a-In–Ga–Zn–O with cation ratio In:Ga:Zn = 1:3:6, O atom (bonded to 1 In, 1 Ga and 1 Zn; 3.23 Å from the defect) at an O vacancy (charge 0; the missing O was bonded to 1 In, 2 Ga and 1 Zn; nearest metals Ga at 1.6 Å, Ga at 1.7 Å, Zn at 1.8 Å, In at 2.8 Å and Ga at 3.2 Å) / r2SCAN (remark: such values missed their lab check; a learned potential made the glass) / ¹⁷O quadrupolar coupling constant C_Q 5.82 MHz / electric field gradient asymmetry parameter 0.45
wurtzite-type Al₀.₇₅Y₀.₂₅N(0001) capacitor with Si-terminated CoSi₂(111) electrodes at zero bias, 8 cation planes thick, ordered alloy with zigzag chains of the rarer cation, fluorite-type CoSi2 strained to fit the film, abrupt single-domain model / PBEsol with a finer k-mesh on r2SCAN+rVV10 geometries (remark: the same calculation in HSE06 missed its lab check; an electrode reconstructed) / electron barrier Φe at the interface with negative bound polarization charge 0.67 eV / EC − EF at the interface that the polarisation points towards 1.13 eV / EF − EV at the interface that the polarisation points away from 2.07 eV / hole SBH at the interface on the head side of the polarization vector 1.60 eV
amorphous Ga-Zn-O with Ga:Zn = 1:1, Ga atom (neighbours O at 1.77 and 1.83 Å; H at 1.75 Å; nearest metal Zn at 2.62 Å; 1.63 Å from the defect) with the most spin in its sphere at an O vacancy holding one H (charge 0; as H on metal; the missing O was bonded to 2 Ga and 1 Zn; nearest metals Ga at 1.6 Å, Ga at 1.9 Å, Zn at 2.5 Å, Zn at 3.0 Å and Zn at 3.3 Å) / LAK on r2SCAN geometries (remark: a learned potential made the glass; this form is never the stable one in HSE06) / local s spin magnetization inside the PAW sphere 0.108 electrons / atomic p spin population (PAW sphere) 0.112 electrons / atomic d spin population ρd within the PAW radius 0.005 electrons
low-density amorphous structure of InGaZnO₄ at 4.75 grams per cubic centimetre, In atom (neighbours O at 2.09, 2.10, 2.12 and 2.40 Å; nearest metal Ga at 3.17 Å; 2.31 Å from the defect) with the most spin in its sphere at an O vacancy (charge +1; the missing O was bonded to 3 In; nearest metals In at 2.2 Å, In at 2.3 Å, In at 3.0 Å, Zn at 3.2 Å and In at 3.7 Å) / HSE06 on r2SCAN geometries (remark: not checked against measurements; a learned potential made the glass; this method's Ga and In couplings were 30 to 70% too small in two measured radicals; the isotropic part lacks core polarization; this form is never the stable one in HSE06) / isotropic hyperfine constant A_iso of ¹¹⁵In 2168 MHz / ¹¹⁵In HFCC (smallest-magnitude principal component) 2125 MHz / ¹¹⁵In hyperfine interaction along the principal axis of second-strongest coupling 2130 MHz / principal value of A(¹¹⁵In) with the largest magnitude 2249 MHz
a single Cu adatom on one layer of pseudomorphic Ag on Ru(0001) / r2SCAN+rVV10 (remark: not checked against measurements; the added element's arrangement is assumed) / Ed (hopping, easiest direction) 0.060 eV
Cl-covered α-cristobalite SiO₂(101) (Cl coverage = 4.9 nm⁻²), surface Cl atom (bonded to Si; 0.4 Å below the surface's top heavy atom; one of 4 alike) / HSE06 ΔSCF on r2SCAN+rVV10 geometries (remark: its lab check passed, but had no case like this) / Cl 2p3/2 core-electron binding energy (CEBE) relative to vacuum after calibration to a single measured line 205.95 eV
Mn occupying Mo sites at a symmetric tilt boundary in C11b MoSi₂ (boundary plane (112), tilt axis [11̄0]), solute coverage of 4.89 nm⁻² / r2SCAN + Landauer transport (remark: this method missed its lab check on pure metals' clean boundaries; the functionals differ widely on the added resistance; what a magnetic solute adds depends strongly on the functional; the functionals differ on the solute's moment; may not be converged; sensitive to the cell, as the crystal has few channels) / RA of the spin-up channel alone 50.1 fΩ m² / RA of the spin-down channel alone 31.3 fΩ m²
O absorbed interstitially just under the Al-terminated Al₃Ta(110) surface, least tightly bound of 7 adsorbed O per cell (10.0 per nm²), incorporated at its most favorable site up to 2.15 Å into the slab, with the others kept on the surface / rev-vdW-DF2 (remark: metastable, as a structure with another adatom moved lies over 1 eV lower) / wavenumber ν̃ of the lowest of three localised oxygen vibrations in a static lattice 309 1/cm / O local vibrational mode (LVM) frequency, middle of three, host frozen 382 1/cm / highest of the three vibrational frequencies of O (host atoms fixed) 538 1/cm